DFT results

DFT (r2SCAN) predicts that CHfN₄Sc₃Zr [No. 160] has a formation energy of -1.94 eV per atom.
r2SCAN+U predicts that Ac₄Co₃MoO₁₂ [No. 14] has a formation energy of -2.71 eV per atom.
DFT (r2SCAN) gives CaYPt [Pnma] a formation energy of -0.91 eV per atom.
hybrid DFT (HSE06) predicts that (NH4)6K3Mg7Ru2F27 [P-3] has a formation energy of -1.99 eV per atom.
DFT (r2SCAN) predicts that Ac₂Al₂BaO₉Ti [No. 65] has a formation energy of -3.52 eV per atom.
r2SCAN+rVV10 predicts that MgHg4S5 [I-4m2] has a formation energy of -0.48 eV per atom.
DFT (r2SCAN) gives Bi6TiF22 [P-1] a formation energy of -2.76 eV per atom.
r2SCAN+U gives KMnO2 [Cmcm] a formation energy of -1.92 eV per atom.
DFT (r2SCAN) predicts that black dioptase (CuO₃Si) [No. 148] has a formation energy of -2.07 eV per atom.
rev-vdW-DF2 gives O₂SrTl₂ [No. 186] a formation energy of -1.60 eV per atom.
As measured, O6P2Zn (phase not stated) has a formation enthalpy of -497.9 kcal/mol (single crystal, 298.15 K). DFT (r2SCAN) gives beta-O₆P₂Zn a formation energy of -2.20 eV per atom.
DFT (r2SCAN) predicts that CaO₂₀SbSi₃Y₇ [No. 1] has a formation energy of -3.39 eV per atom.
r2SCAN+D4 gives Ti2Nb4N3I2Cl4 [C2/m] a formation energy of -1.35 eV per atom.
DFT (r2SCAN) predicts that SrCa2F6 [P-3m1] has a formation energy of -4.24 eV per atom.
r2SCAN+rVV10 predicts that Cu₃Lu₃Sb₄ [No. 220] has a formation energy of -0.73 eV per atom.
DFT (r2SCAN) predicts that B₆Sc₃Si [No. 51] has a formation energy of -0.75 eV per atom.
DFT (r2SCAN) predicts that AuScSi [No. 187] has a formation energy of -0.80 eV per atom.
DFT (r2SCAN) predicts that FeRh3Zn2 [P-3m1] has a formation energy of -0.40 eV per atom.
DFT (r2SCAN) gives HgBe7Te8 [P1] a formation energy of -0.41 eV per atom.
r2SCAN+rVV10 predicts that BaS₂ [No. 15] has a formation energy of -1.69 eV per atom.
r2SCAN+rVV10 gives PtTe₂Y₂ [No. 224] a formation energy of -1.23 eV per atom.
DFT (r2SCAN) predicts that Ca₃CdO₅Sr [No. 71] has a formation energy of -2.69 eV per atom.
r2SCAN+rVV10 predicts that As₂SiTe₄ [No. 84] has a formation energy of -0.01 eV per atom.
r2SCAN+rVV10 predicts that Cd₃Cs₂S₄ [No. 62] has a formation energy of -1.07 eV per atom.
DFT (r2SCAN) predicts that Fe11Si5 [Pm-3m] has a formation energy of -0.17 eV per atom.
r2SCAN+rVV10 gives GeLi₁₀Se₁₂Si₄Te₄Zn [No. 5] a formation energy of -0.88 eV per atom.
DFT (r2SCAN) predicts that AlFe₂V [No. 139] has a formation energy of -0.24 eV per atom.
DFT (LDA) predicts that AuHfIn [No. 216] has a formation energy of -0.48 eV per atom.
DFT (r2SCAN) gives Ti2BC [P21/m] a formation energy of -0.95 eV per atom.
hybrid DFT (HSE06) gives YHfTaO6 [Pna21] a formation energy of -3.46 eV per atom.
DFT (r2SCAN) gives N₂NiSe₂Zr₂ [No. 166] a formation energy of -1.44 eV per atom.
DFT (r2SCAN) gives Ti2Hg2N [P-3m1] a formation energy of -0.88 eV per atom.